Computed values

r²SCAN+U+rVV10 gives CrVMo2O6 (R3, No. 146) a density of 5.97 g/cm³.
HSEsol gives ordered Mg0.5Cd0.5S (Pmc2_1, No. 26) a net magnetic moment of 0.0 μB/atom.
DFT-PBE gives CrHS2 (R3m) a volume of 16 Å³/atom.
DFT-PBE predicts that TiVMo (I4mm, No. 107) has a density of 7.04 g/cm³, an energy above competing phases of 11 meV/atom, a cohesive energy of 5.72 eV/atom and a states at Fermi level of 1.55 per eV per atom.
DFT-r2SCAN predicts that Fe2Ga5 (I4/mmm, No. 139) has a largest atomic moment of 2.71 μB, a magnetisation of 0.54 T, a size of the spin polarisation at Fermi level of 23 % and a lead of parallel spins over the best other order of 14 meV per magnetic atom.
r²SCAN+U gives Mn4Al5Cr3O16 (Pm) a density of 4.45 g/cm³ and an energy above competing phases of 37 meV/atom.
DFT-PBE predicts that Tm(OH)2Cl (P21/m) has a density of 5.53 g/cm³ and an energy above competing phases of -4 meV/atom.
r²SCAN+U gives MnPoO3 (Pnma, No. 62) a formation energy of -1.5 eV/atom.
r²SCAN+rVV10 gives LiAgCu2O4 (C2/m) a bulk modulus of 87 GPa.
DFT-PBE predicts that Pd5Pt2Pb (P4/mmm, No. 123) has a formation energy of -0.1 eV/atom.
DFT-r2SCAN gives TaFe4Al8 (I4/mmm, No. 139) a largest atomic moment of 1.89 μB, a magnetisation of 0.44 T, a size of the spin polarisation at Fermi level of 5 % and a lead of parallel spins over the best other order of 21 meV per magnetic atom.
r²SCAN+rVV10 gives KHSO4 (P1, No. 1) a calculated least direct gap of 6.55 eV.